Formula & Space group & Case & Method & Remark & Result \\
\hline
Ga2AlN3 & P63mc & Si substituting for Ga (site 1 of 2), 1 in 12 & PBE+D3(BJ) & doubtful: it includes the strain energy of another functional's geometry & substitutional energy 0.4 eV \\
PtCu5 & Cmmm & - & MACE-MPA-0 (machine-learned potential) & - & formation enthalpy -0.1 eV per atom \\
CoFe & - & (010)-oriented film, about 8 Å thick ({110} on the underlying cubic axes) & PBE & - & work function φ 4.8 eV \\
Ni2AsSb & P-6m2 & (11-20) surface, 9.4 Å film & PBEsol & - & surface formation energy 1.1 J/m2 \\
c-Si & - & (110) surface, 9.6 Å film, hydrogen-capped & PBE & - & surface energy referenced to the bulk and molecular H2 0.141 J/m2 \\
AgAuS & Cmcm & (100) surface, 8.9 Å film & PBEsol & - & VBM depth below vacuum 5.5 eV \\
Li8SeS3 & Pm-3m & - & PBEsol & - & hole effective mass (harmonic mean over directions) 0.657 m_0; shear modulus (VRH average) 31.71 GPa; modulus of elasticity (Hill average) 75.31 GPa; ω_max(Γ) of the simulation cell 507.1 1/cm; Li2Se–Li2S mixing energy (Fm-3m endmembers as reference) 5.031 meV atom⁻¹; νH 0.188 \\
C15 ZrNi2 & - & neutral Zr-on-Ni antisite defect, 24-atom cell & PBE & - & average nearest-neighbor outward relaxation at the defect site 0.055 angstrom; maximum host-atom displacement 0.148 angstrom \\
InGa4AlP6 & P3m1 & neutral Ga vacancy (site 2 of 4), 36-atom cell & r2SCAN & - & average nearest-neighbor outward relaxation at the defect site -0.062 angstrom; maximum host-atom displacement 0.106 angstrom \\
NiAs-type SnCu & P6_3/mmc & (10-10) surface, 7.1 Å film & PBE+D3(BJ) & - & average DOS within approximately ±0.2 eV of the Fermi level 0.498 states/eV per atom \\
SrLa2O4 & Cmcm & - & MACE-MPA-0 (machine-learned potential) & - & mean atomic volume 18 Å3/atom \\
Ag2PdO2 & Immm & (010) surface, 11.4 Å film & PBE & - & work function φ 5.0 eV \\